## TiPt2PdSi4 [No. 6], -4.5% biaxial strain in the (001) plane, other dimensions held
AM05 results
DOS near E_F (about ±0.2 eV): 0.547 states/eV per atom

## TiWNiCu [P4mm]
RPBE results
DOS near E_F (about ±0.2 eV): 0.788 states/eV per atom
average electron speed at the Fermi level: 2.436 10⁵ m/s